Within harmonic transition-state theory on r²SCAN+rVV10//rev-vdW-DF2, the reaction IrF* → Ir* + F* on Ir(211) precovered with 7.3 CO per nm² (1.09 nm² cell) (remark: the same calculation in rev-vdW-DF2 missed its lab check on clean surfaces' barriers; the layer rearranges into a lower form than its reference; the layer has a lower arrangement that the search missed) is found to have a log10 k_b (s⁻¹ per site, unit coverages) at 300 °C of 10.9.

The band of the wag of NH2 bonded to two Si (one mode per cell) at the reacting site after the step N-MoF5* + NH3 → N-MoF4(NH2)* + HF (earlier: MoF6 binds at N-H and loses F as HF; one surface proton had also moved) on β-Si3N4(0001) with surface densities of 6.0 nm⁻² for NH2 and 6.0 nm⁻² for NH (1.5 nm² cell) was studied in DFT-PBEsol (remark: not checked against measurements; the product may have lower forms; rough, from few k-points), where its IR intensity per cell summed over both in-plane directions equals 250 km/mol.

Within ωB97M-V//ωB97X-D3(BJ), gaseous BCl3(NCMe) (name: (acetonitrile)trichloroboron) (remark: not checked against measurements) is found to have a vertical ionization potential of 10.05 eV, an adiabatic ionisation potential (AIP) of 9.56 eV, an EA_adiab of 1.30 eV and an anion VDE of 3.08 eV.

Within rev-vdW-DF2, atomic Ti adsorbed on Si-terminated C54-TiSi2(111) precovered with 2.2 Ti(Cp) per nm² (1.82 nm² cell) (remark: the program warned about an electronic state) is found to have a net Bader charge of the adsorbate of 0.92 e, a Δφ on adsorption of -0.05 eV and an upper end of the adsorbate's harmonic vibrational spectrum of 218 cm⁻¹.

the gas-phase DEA reaction AlFBr + e⁻ → AlBr + F⁻ was studied in PBE0-D3(BJ)//ωB97X-D3(BJ) (remark: not checked against measurements), where its 0 K thermochemical limit for the reaction equals 1.40 eV.

An O atom (bonded to 1 In, 1 Ga and 2 Zn at 1.91 to 2.23 Å) in non-crystalline In–Ga–Zn oxide with [In]:[Ga]:[Zn] = 1:3:2 (defect-free, quenched sample 5) was studied in DFT-r2SCAN (remark: such values missed their lab check; a learned potential made the glass), where its C_Q(¹⁷O) equals 3.06 MHz and its electric-field-gradient (EFG) asymmetry η equals 0.71.

A Ga atom (bonded to 5 O; to 4 O without the defect; 3.27 Å from the defect) at an O vacancy holding one H (charge -1; as H on metal; the missing O was bonded to 2 In and 1 Zn; nearest metals Ga at 1.1 Å, Zn at 1.8 Å, Zn at 2.0 Å, In at 3.3 Å and Zn at 3.4 Å) in non-crystalline In–Ga–Zn oxide with [In]:[Ga]:[Zn] = 3:1:1 was studied in DFT-r2SCAN (remark: not checked against measurements; a learned potential made the glass; it may ionize in a larger cell; metals trap two of the electrons, and in HSE06 such forms are almost never as stable as charge +1; without the cell's charged background, about 0.2 eV higher per unit of positive charge; with the core hole its sign may differ), where its initial-state Ga 1s core-level binding energy shift relative to the Ga average in the defect-free film equals 0.39 eV and its Ga 1s binding energy shift in the initial-state approximation, relative to the same atom without the defect equals 0.00 eV.

interstitial H near the interface of pseudomorphic Si0.5Ge0.5 on Si(001) (4.2 Å into the Si0.5Ge0.5 from interface 1, bonded to 2 Si at charge +1, bonded to 1 Si at charge -1) was studied in DFT-r2SCAN (remark: one site in one model; one charge is only metastable; the same calculation in HSE06 missed its lab check), where its E_t − E_v (0/-1), Si0.5Ge0.5 equals -0.07 eV.

Within r²SCAN+rVV10, the reaction 1/2 O2(g) → O(surface) on hydrogen-terminated (100) surface of Si0.5Ge0.5 in the 2×1 reconstruction, each dimer atom singly capped, following adsorption of 1.6 oxygen atoms per square nanometer (1.23 nm² cell) (remark: this method missed its lab check on metals; a rebuilt layer, which a real surface needn't reach; one random arrangement of the alloy) is found to have an average reaction energy from zero to this coverage of -3.68 eV and an interval-averaged reaction energy (coverage from 0.8/nm² to the current coverage) of -3.75 eV.

An O atom (bonded to 1 H at 0.97 Å and 3 Hf at 2.15 to 2.33 Å; bonded to the added H; 4.4 Å into the amorphous HfO2 from the interface) at interstitial H (charge +1; 4.6 Å into the amorphous HfO2 from the interface) in a stack of amorphous HfO2 on an amorphous SiO2 substrate was studied in DFT-HSE06 (remark: one small model of the interface), where its IAO-derived net atomic charge q(O) in the ground state equals -0.72 e.

the Si-terminated fluorite CoSi2(111) / 4 atomic planes of hcp Ru(0001) / Si-terminated fluorite CoSi2(111) junction (listed from the bottom up, matched at 7:13:7 surface cells, strained by up to 1.3%, each crystal's close-packed rows turned from the last one's by 5° then 5°, the two leads aligned) was studied in RPBE (remark: the same calculation in r2SCAN missed its lab check; an idealized interface), where its adhesion energy W_ad between the Ru film and the top CoSi2 equals 3.23 J/m2.

the gas-phase ion-pair formation e⁻ + Sn(O)Me → SnO⁻ + CH3⁺ + e⁻ was studied in B2GP-PLYP-D3(BJ)//ωB97X-D3(BJ) (remark: not checked against measurements), where its 0 K thermochemical limit for the reaction equals 9.40 eV.